- ordered InP0.5Sb0.5(11-20) surface (P3m1), t_film = 4.4 Å: WC E_vac − E_VBM 5.17 eV
- InGaAlP3(11-20) surface (P3m1), t_film = 6.0 Å: PBE0@PBE E_vac − E_VBM 6.28 eV
- zinc-blende GaN (F-43m), (110) surface, 6.4 Å film: PBE0@PBE E_vac − E_VBM 7.02 eV [measured: GaN (P63mc): ionisation energy 7.5 eV (p-type; sum of electron affinity and band gap)]
- wurtzite InSb(10-10) surface, t_film = 4.0 Å: PBEsol E_vac − E_VBM 4.85 eV [measured: InSb (F-43m): ionisation energy 4.77 eV (photothreshold)]
- wurtzite ZnS (P63mc), (11-20) surface, 7.7 Å film: WC E_vac − E_VBM 6.31 eV [measured: ZnS (phase not stated): ionisation energy 7.5 eV]
- ordered Ga0.5Al0.5Sb(11-20) surface (P3m1), t_film = 8.7 Å: PBE+D3(BJ) E_vac − E_VBM 4.89 eV
- layered LiNbO2(11-20) surface, t_film = 4.3 Å: r²SCAN E_vac − E_VBM 2.92 eV
- orthorhombic ZnSiN2(1 0 0) surface, t_film = 5.2 Å: r²SCAN E_vac − E_VBM 5.61 eV
- alpha-SnS(0 1 0) surface, t_film = 10.1 Å: revTPSS E_vac − E_VBM 5.14 eV [measured: SnS (Pnma): ionisation energy 4.71 eV (single crystal, 300 K, XPS)]
- Al4GeO8 (C2/m), (001) surface, 7.6 Å film: PBEsol E_vac − E_VBM 6.66 eV
- Na2TeO3(1 0 0) surface (Pma2), t_film = 5.3 Å: PBE E_vac − E_VBM 4.03 eV
- HfZr2S6(11-20) surface (P-3m1), t_film = 7.0 Å: PBE E_vac − E_VBM 5.82 eV